- amorphous In-Ga-Zn-O (In:Ga:Zn = 1:1:2), O atom (bonded to 2 Ga and 1 Zn; 3.40 Å from the defect) at an O vacancy holding one H (charge +1; as H on metal; the missing O was bonded to 1 Ga and 2 Zn; nearest metals Ga at 1.9 Å, Zn at 1.9 Å, Zn at 2.5 Å, Ga at 3.3 Å and Zn at 3.4 Å): LAK on r2SCAN geometries (remark: such values missed their lab check; a learned potential made the glass) nuclear quadrupole coupling constant C_Q of ¹⁷O 4.59 MHz
- hydroxylated monoclinic ZrO2(-111), with 4.5 bridging OH per nm², O atom (bonded to P, and to Zr of the surface) of intact adsorbed BuPO3H2, coverage 0.75 per nm²: HSE06 ΔSCF on r2SCAN+rVV10 geometries (remark: not checked against measurements; at best metastable, as a reacted form is lower) core-level O 1s binding-energy shift (relative to O bonded to P in gaseous BuPO3H2) -0.73 eV
- amorphous In-Ga oxide (In:Ga = 2:1), In atom (neighbours O at 2.04, 2.15, 2.25, 2.25 and 2.44 Å; H at 1.77 Å; nearest metal Ga at 3.29 Å; 1.77 Å from the defect) at interstitial H (charge -1; as H on metal; nearest metals In at 1.8 Å, Ga at 2.5 Å, Ga at 2.8 Å, Ga at 2.9 Å and Ga at 3.0 Å): HSE06 ΔSCF on r2SCAN geometries (remark: not checked against measurements; a learned potential made the glass; usually not the lowest form at this charge; includes a lasting rearrangement of the glass; without the cell's charged background, about 0.2 eV higher per unit of positive charge) In 3d BE shift vs. mean In BE of the defect-free film -0.20 eV
- elementary step *BOC(CH3)(CHC(CH3)(O)) → *acac + *B over Mo(111), acac: acetylacetonate: optB88-vdW//rev-vdW-DF2 (remark: not checked against measurements) ΔE of reaction with adsorbates at infinite separation -0.11 eV
- CH3CHCHC(CH3)O adsorbed on Al-terminated NiAl(100): detailed balance with unit sticking on RPBE//rev-vdW-DF2 (remark: the same calculation in rev-vdW-DF2 missed its lab check on binding energies) lg(k_des/s⁻¹) at T = 200 °C -2.8, lg(k_des/s⁻¹) at T = 300 °C 1.0, lg(k_des/s⁻¹) at T = 400 °C 3.6
- TaN(001)–amorphous Al2O3–TaN(001) junction, O atom (bonded to 3 Al at 1.74 to 1.79 Å; 4.7 Å into the amorphous Al2O3 from the electrode's outer plane) in a stack: r²SCAN (remark: one small model of the interface; the stack has a lower, rebuilt form) ground-state QTAIM charge of O -1.73 e, number of extra electrons on the core-ionised atom in bands within approximately 1 eV of the Fermi level 0.00
- V_Ge near the Al2O3/Ge(001) interface, 4.7 Å inside the Ge from Ge/Al2O3 interface 1 (top (001) face of Ge), site with 4 bonds to Ge: HSE06 (remark: one site in one model; one charge is only metastable; includes a wider rearrangement of the stack; not converged with the cell's size; this method missed its lab check) charge transition level above the Ge VBM for -3 → -4, at the fixed geometry of the initial charge state 0.99 eV, ionic relaxation energy in charge state -4 after a vertical transition from charge state -3 0.11 eV, charge transition level above the Ge VBM for -4 → -3, at the fixed geometry of the initial charge state 0.77 eV, ionic relaxation energy in charge state -3 after a vertical transition from charge state -4 0.10 eV, 1D configuration coordinate offset ΔQ, charge states -3/-4 2.0 amu^½ Å
- CH2 adsorbed on Ir(111) precovered with 1.9 (EtCp) per nm², 1.61 nm² cell: rev-vdW-DF2 (remark: this method missed its lab check on clean surfaces; an adsorbed state may be short-lived; the clean surface's cell may differ in width) change in adsorbate binding energy from the clean surface (positive = weakened, negative = strengthened) 0.10 eV